DFT results

## LaMoN3 (R3c)
r²SCAN results
theoretical electronic band gap: 1.40 eV

## BiSbTe2Se2 (Cm)
r²SCAN+rVV10 results
enthalpy of formation: -0.23 eV/atom

## CuSi2BP4 (I-42m)
r²SCAN results
ion-clamped dielectric constant (r²SCAN): 11.56

## TiSiC2 (P3m1)
r²SCAN results
crystallographic density Dx: 3.99 g/cm3
ΔE vs. competing phases: 197 meV per atom
E_coh per atom: 6.58 eV/atom

## Tl3MnO3 (P-1)
r²SCAN+U results
crystallographic density Dx: 8.07 g/cm3
ΔE vs. competing phases: 49 meV per atom

## CuCdMnPtO6 (Pmmm)
r²SCAN+rVV10 results
remark: the magnetic order is undecided
magnetic moment: 0.20 μB/atom

## LiAgIn2Te4 (P2221)
HSE06 results
theoretical electronic band gap: 1.57 eV

## AlTi(BO3)2 (P2/c)
r²SCAN+U results
proportion of the positive part of the thermal expansion coefficient α at 300 K cancelled by phonons with Grüneisen parameter γ < 0, from r2SCAN with a Hubbard U correction: 0.00 %
fully quasiharmonic direction-averaged coefficient of linear thermal expansion at 300 K (r²SCAN+U): 5.8 10⁻⁶/K

## Na4Li2WNiAs4 (I222)
r²SCAN+rVV10 results
G: 27 GPa
Young's modulus: 68 GPa

## La2BiO2 (Cmcm), (312) surface plane
r²SCAN results
valence band maximum below the vacuum level: 3.15 eV

## Ta7W (P-4m2)
r²SCAN results
crystallographic density Dx: 16.57 g/cm3
E_coh per atom: 7.92 eV/atom
DOS at the Fermi level: 1.093 per eV per atom

## GeSi2As (P-3m1), temperature: 300
r²SCAN+D4 results
direction-averaged phonon thermal conductivity of the isotopically pure crystal at 300 K from the Boltzmann transport equation with r2SCAN: 45.45 W/mK
four-phonon contribution to the total scattering rate of heat-carrying phonons at 300 K (BTE, r2SCAN): 7.0 %
Λ at κ_cum/κL = 0.5 (r2SCAN phonon BTE, 300 K): 252.3 nm